Simulation summary

DFT (LDA) run on wurtzite-type AlN with zinc substituted on 25% and tin on 25% of the cation sites, fully relaxed, single Al₂₄Zn₁₂Sn₁₂N₄₈ SQS finished: longitudinal sound velocity v33^D = 8.02 km/s
a collision-limit estimate on ωB97M-V//PBE0-D3(BJ) run on gas-phase reaction Pd(C5Me5)2 → Pd(C5Me5) + C5Me5 (remark: not checked against measurements; a ground state's spin is unsure) finished: log10 k∞ (s⁻¹), upper bound, 200 °C = -5.1, log10 k∞ (s⁻¹), upper bound, 300 °C = -0.3, log10 k∞ (s⁻¹), upper bound, 400 °C = 3.0
PBE0-D3(BJ)//ωB97X-D3(BJ) run on gas-phase dissociative electron attachment e⁻ + Cu(acac)(NCMe) → Cu(acac)⁻ + MeCN, NCMe: acetonitrile, acac: acetylacetonato (remark: not checked against measurements) finished: minimum energy thermochemically required for the reaction at 0 K = 0.82 eV
transition-state theory on rev-vdW-DF2//r²SCAN+rVV10 run on OH-terminated amorphous Al₂O₃ (7.2 OH nm⁻²), MoCl5 adsorbed on a full inhibitor layer of butanoic acid (bound by nPrCOOH + OH* → C4H7O2* + H2O; 4.5 per nm²), less one molecule per cell,, in-plane cell area 1.11 nm², pressure of the gas 10 Pa (remark: not checked against measurements; one patch of a glass that a learned potential made; the reference layer relaxed to a lower form; the slab has a lower form; with estimated vibrations) finished: log10 of the equilibrium fractional coverage by the intact molecule at 400 °C, ignoring reactions = -4.1
PBEsol on HSE06 geometries run on bixbyite In2O3 (Ia-3), Ge on In's site next to N on O's site, charge +1, spin 1/2, on the In site with 6 O at a mean 2.18 Å, about C1 symmetry, nucleus: Ge with 5 O at 1.93 to 1.99 Å and 1 N at 1.96 Å, part of the defect, 1.96 Å from the atom with the most spin (remark: this charge is never the stable one; the isotropic part lacks core polarization) finished: isotropic hyperfine coupling A_iso of the ⁷³Ge nucleus = 17.9 MHz, ⁷³Ge dipolar hyperfine constant T (A∥ = a_iso + 2T) = 0.25 MHz
CCSD(T)//ωB97X-D3(BJ) run on gas-phase reaction MoOF4 + Si(OCH3)(OSiH3)3 → MoO(CH3O)F3 + SiF(OSiH3)3, second reactant: a molecular model of a methoxy group; surface modeled: silica (remark: not checked against measurements) finished: ΔH_rxn at 298 K = -47.3 kJ/mol
DFT-r2SCAN run on a-InGaZnO (In:Ga:Zn = 4:2:3), Zn atom (bonded to 5 O; 3.33 Å from the defect) at interstitial H (charge -1; as H on metal; nearest metals Ga at 1.6 Å, Zn at 2.0 Å, In at 2.7 Å, Zn at 3.0 Å and Zn at 3.3 Å) (remark: not checked against measurements; a learned potential made the glass; usually not the lowest form at this charge; without the cell's charged background, about 0.2 eV higher per unit of positive charge; with the core hole its sign may differ) finished: Zn 1s XPS binding energy shift (initial-state approximation) referenced to the mean of all Zn sites in the defect-free film = -0.52 eV, Zn 1s BE shift (initial state only, same atom, defective minus pristine) = -0.19 eV
r²SCAN ΔSCF on r²SCAN+rVV10 geometries run on (0001)-oriented β-Si₃N₄ with surface concentrations of 6.0 × 10¹⁴ NH₂/cm² and 6.0 × 10¹⁴ NH/cm², Cl atom (in BCl2; bonded to B; one of 2 alike) of the adsorbed product of the step N-H* + BCl3 → N-BCl2* + HCl, adsorbate coverage of 0.67 per nm² (remark: not checked against measurements; the product may have lower forms) finished: ΔBE(Cl 2p3/2) vs. Cl bonded to B in BCl₃(g) = -2.69 eV, initial-state part of BE(Cl 2p3/2) − BE(2p3/2 of B-bonded Cl in BCl₃ gas) = -1.61 eV, core-hole screening part of the Cl 2p3/2 CLS relative to Cl bonded to B in an isolated BCl₃ molecule = -1.08 eV
PBE0-D3(BJ)//ωB97X-D3(BJ) run on gas-phase dissociative ionization e⁻ + TiCp(OH) → TiCp⁺ + OH + 2 e⁻ (remark: not checked against measurements) finished: minimum energy thermochemically required for the reaction at 0 K = 10.86 eV
B2GP-PLYP-D3(BJ)//ωB97X-D3(BJ) run on the gas-phase dissociative ionization e⁻ + CHBr3 → CBr3⁺ + H + 2 e⁻ (remark: this method's mean absolute error is over its lab check's limit) finished: minimum energy thermochemically required for the reaction at 0 K = 11.62 eV
r²SCAN molecular dynamics run on initially bare TiN(100), then modified (N replaced by 2 O: 5.6 per nm²), recoil ejection of O from the surface, single trajectory, O bonded to 2 Ti atoms of the slab and 0.02 Å lower than the highest atom, given 11.93 eV of kinetic energy along the outward normal, 0.71 nm² supercell, T = 0 K finished: peak restoring force on O = 4.31 eV/Å, height of the O atom above its initial position when the force peaks = 0.98 angstrom, polar angle of the outgoing velocity as the O comes free = 41 degrees, E_kin,∥(O) on clearing the surface = 1.13 eV, slab kinetic energy as the O atom clears the surface = 1.16 eV, maximum atomic displacement in the slab as the O atom clears the surface = 0.57 angstrom
r²SCAN+rVV10 run on OH-terminated amorphous SiO₂ (4.1 OH nm⁻²), reaction O-H* + RuO4 → O-RuO3(OH)* at a full inhibitor layer of butyltrihydroxysilane (bound by Si(nBu)(OH)3 + H* → SiC4H11O2* + H2O; 2.8 per nm²), less one molecule per cell,, surface cell area 1.45 nm² (remark: not checked against measurements; one patch of a glass that a learned potential made; the slab has a lower form) finished: apparent barrier (transition state vs. separated reactants) = 0.55 eV, ETS − EIS, with the adsorbed state as initial state (IS) = 1.29 eV, ΔETS, inhibited minus uninhibited surface, each at its best site = -0.09 eV, reaction energy with the products still adsorbed, referenced to the separated reactants = 0.25 eV
B2GP-PLYP-D3(BJ)//ωB97X-D3(BJ) run on gas-phase dissociation TaF4(OSiMe3) → TaF3(OSiMe3) + F (remark: not checked against measurements) finished: bond dissociation energy at 0 K = 6.17 eV
DD-PBE0 on HSE06 geometries run on β-Ga₂O₃ (C2/m, No. 12), N interstitial, charge +2, spin 1/2, about C1 symmetry, nucleus: O with 1 N at 1.35 Å and 2 Ga at 2.00 to 2.21 Å, 1.35 Å from the atom with the most spin finished: isotropic ¹⁷O hyperfine constant A_iso = -21.1 MHz, ¹⁷O anisotropic hfi parameter (A∥ − a)/2 = -26.1 MHz, ¹⁷O quadrupolar coupling constant CQ = -12.2 MHz, spin density integrated over the atom's Voronoi cell = 0.137 electrons
B2GP-PLYP-D3(BJ)//ωB97X-D3(BJ) run on SnF + H⁺ + 2e⁻ channel in the electron ionization of gas-phase SnHF (remark: not checked against measurements) finished: minimum energy thermochemically required for the reaction at 0 K = 16.03 eV
r²SCAN+rVV10//rev-vdW-DF2 run on SiBrI₃ on tetragonal MoSi₂(112) with Si termination (remark: the same calculation in rev-vdW-DF2 missed its lab check) finished: surface binding energy of the adsorbate, Eb (negative if bound) = -0.81 eV, ΔEf [HBr(g)/SiH₄(g)/HI(g)/H₂(g) reference] = -3.65 eV